CdHgSSe (P3m1, #156) was studied in PBEsol, where its G_Hill equals 14.97 GPa, its Hill-averaged Young's modulus equals 41.20 GPa, its elastic constant C11 equals 76.43 GPa, its elastic constant C12 equals 48.04 GPa, its elastic constant C13 equals 40.64 GPa and its elastic constant C33 equals 87.37 GPa.